Computed values

At the RPA@r2SCAN level, W4AlGa (Cmmm) shows an energy of mixing from W2Al and W2Ga in the I4/mmm structure of 3.212 meV/atom.